Q: What does DFT-r2SCAN give for Sc₆K₂Se₉ (space group No. 162)?
A: The heat of formation is -1.90 eV per atom.

Q: What does DFT-r2SCAN give for InSi₁₈As₆ (space group No. 1)?
A: The volume is 21.2 Å^3/atom.

Q: What does DFT-r2SCAN give for pyrite-type MgSe₂?
A: The volume is 22.6 Å^3/atom.

Q: What does DFT-r2SCAN give for a (0001) slab of hcp Cu?
A: The work function Φ is 4.87 eV.
Measurements on Cu (Fm-3m) find a work function of 4.5 eV (photoelectric).

Task: estimate the DFT-r2SCAN result for Sn₃SrF₁₂ (space group No. 4).
Answer: self-trapping energy for holes 1.46 eV and single-particle level of the hole polaron measured from the VBM 3.02 eV

Q: What does the study of adsorption in HSE06+D4 (starting from r²SCAN's structures) give for a (101̄4) slab of Sc₂GeSe (space group No. 166)?
A: The O adsorption energy (HSE06+D4) is -0.81 eV.

Task: estimate the DFT-r2SCAN result for a (211) slab of ordered Pt₃Ge₀.₅Si₀.₅ (space group No. 121).
Answer: surface energy per unit area 1.51 J/m²

Q: What does DFT-r2SCAN give for the (011) surface of LiMgMnIn14As16 (space group C2) (remark: on the MgIn3As4 side of (011), O next to In, H to As)?
A: The r2SCAN activation energy for H₂O dissociation from the gas phase is 0.09 eV, the H₂O dissociation barrier relative to the adsorbed molecule at the r2SCAN level is 1.10 eV, the r2SCAN TS energy for H₂O dissociation relative to the gas-phase molecule and clean surface is 0.09 eV and the r2SCAN final-state (FS) energy of H₂O split into neighbouring adsorbates is -0.28 eV.

Q: What does DFT-r2SCAN give for NaCaPO4 (space group Pnma)?
A: The calculated VBM–CBM gap is 5.43 eV.

Task: estimate the DFT-r2SCAN result for Al₁₃Ti₇ (space group No. 47).
Answer: net magnetization 0.00 Bohr magnetons per atom

Task: estimate the DFT-r2SCAN result for BiBa₃KTe₂ (space group No. 9).
Answer: volume 41.8 Å^3/atom

Task: estimate the DFT-r2SCAN result for Ca15MgIn31AlO64 (space group R3m).
Answer: heat of formation -2.27 eV per atom

Q: What does DFT-r2SCAN give for ordered Zr₂Si₂AsSe₀.₅S₀.₅ (space group No. 99)?
A: The density is 5.67 g/cm³, the formation energy ΔE_cp relative to the most competing phases is 56 meV atom⁻¹, the crystal binding energy relative to isolated atoms is 5.42 eV per atom and the N(E_F) is 0.27 per eV per atom.

Task: estimate the DFT-r2SCAN result for ReW₅Si₁₂ (space group No. 67).
Answer: density 9.97 g/cm³, formation energy ΔE_cp relative to the most competing phases 23 meV atom⁻¹, crystal binding energy relative to isolated atoms 6.05 eV per atom and N(E_F) 0.19 per eV per atom

Task: estimate the RPBE result for Na3PtAg2Sn3 (space group Cmc21) (remark: relaxed again to a c axis 11% longer than its try's).
Answer: E_ads(H) from RPBE 0.04 eV, DFT-RPBE CH₃ adsorption energy 0.79 eV and RPBE-calculated ΔE_ads(H) − ΔE_ads(CH₃) -0.75 eV

Task: estimate the r²SCAN+rVV10 result for a (100) slab of ordered LiGa₀.₅Al₀.₅Te₂ (space group No. 82).
Answer: surface energy per unit area 0.56 J/m²

Task: estimate the r²SCAN+rVV10 result for a (100) slab of Li₂SiS₃ (space group No. 36).
Answer: surface energy per unit area 0.38 J/m²

Q: What does DFT-r2SCAN give for interstitial H in Ta2NbB6 (space group P-3m1)?
A: The single-atom hydrogen binding energy in the host is -0.46 eV, the relaxation volume of one H interstitial is 1.2 Å³ and the ΔM_tot of the cell on adding one H atom is 0.00 μB.

Task: estimate the DFT-r2SCAN result for RuNi₂V₅ (space group No. 25).
Answer: B_0 222 GPa

Task: estimate the r²SCAN+rVV10 result for Zr₂Rb₃I₇ (space group No. 2).
Answer: shear modulus μ 9 GPa and Young modulus 24 GPa

Task: estimate the a learned potential, on a structure that the potential relaxed and DFT didn't result for Ba3TaF11 (space group Cmc21).
Answer: V_MLIP (MLIP-relaxed geometry, not DFT-relaxed) 15.22 Å^3/atom, MLIP formation energy (MLIP-relaxed structure, no DFT relaxation) -3.918 eV per atom and ΔE_MLIP vs. competing phases (MLIP-relaxed, not DFT-relaxed) 24 meV atom⁻¹

Task: estimate the DFT-r2SCAN result for RuSnTi₇La₈Sb₇O₄₈ (space group No. 149).
Answer: heat of formation -2.75 eV per atom

Task: estimate the DFT-r2SCAN result for Zn₂Ag₂Sc₃ (space group No. 71).
Answer: heat of formation -0.26 eV per atom

Task: estimate the r²SCAN+rVV10 result for Sn₄Sc₁₈N₁₇ (space group No. 164).
Answer: ⟨γ⟩_Wulff 1.09 J/m², Wulff area fraction of the main facet family 69 %, degree of flatness of the equilibrium particle shape 4.3, elongation of the Wulff polyhedron 1, sphericity Ψ of the equilibrium particle shape 0.63 and energy of formation for a particle 5 nanometres in size -1.818 eV per atom

Task: estimate the DFT-r2SCAN result for a (101̄1) slab of FeMnSi (space group No. 189).
Answer: surface energy per unit area 2.07 J/m²

Q: What does r²SCAN+rVV10 give for Sr3AlHO4 (space group I4/mcm)?
A: The heat of formation is -2.82 eV per atom.

Task: estimate the r²SCAN+U result for Ni₂O₃ (space group No. 148).
Answer: net magnetization 0.40 Bohr magnetons per atom

Task: estimate the DFT-r2SCAN result for Ta₃Hf₂Sr₃NaN₁₀ (space group No. 5).
Answer: density 8.36 g/cm³, formation energy ΔE_cp relative to the most competing phases 43 meV atom⁻¹ and crystal binding energy relative to isolated atoms 6.18 eV per atom

Q: What does r²SCAN+rVV10 give for In₂MgLi₄SiTe₄Se₄ (space group No. 111)?
A: The volume is 27.6 Å^3/atom.

Q: What does DFT-r2SCAN give for Sc₁₀Mg₃N₁₂ (space group No. 146)?
A: The volume is 11.8 Å^3/atom.

Task: estimate the r²SCAN+rVV10 result for Ag10Te (space group I4/mmm).
Answer: density 9.71 g/cm³, formation energy ΔE_cp relative to the most competing phases 38 meV atom⁻¹, crystal binding energy relative to isolated atoms 3.09 eV per atom and N(E_F) 0.26 per eV per atom

Task: estimate the DFT-r2SCAN result for LiZnBeAlS4 (space group I-4).
Answer: volume 18.1 Å^3/atom